{"compound": "ZrGeO₄", "space_group": "P4/nbm, #125", "system": "(001) in-plane biaxial strain of +2%", "method": "AK13", "remark": "doubtful", "hole eff. mass (directional harmonic avg.) [m₀]": 1.310}